DFT results

Sn$_{2}$K$_{2}$S$_{5}$ (space group C2/c, No. 15) | vdW-DF-cx | enthalpy of formation -0.82 eV atom⁻¹